Calculated properties

According to DFT-HSE06, Ti3FeRh2 (P4/mmm) (remark: doubtful: the cells may be in different spin or electronic states, so their differences needn't come from the stated change) has a second-order elastic constant C11 of 386.4 GPa, a second-order elastic constant C12 of 85.78 GPa, a second-order elastic constant C13 of 137.4 GPa, a second-order elastic constant C33 of 351.2 GPa and a second-order elastic constant C44 of -137.2 GPa.
At the DFT-PBEsol level, RuNiPt2 (Fm-3m) (remark: doubtful: the cell is unstable against strain in DFT) shows a second-order elastic constant C11 of 147.5 GPa, a second-order elastic constant C12 of 320.0 GPa and a second-order elastic constant C44 of 115.8 GPa.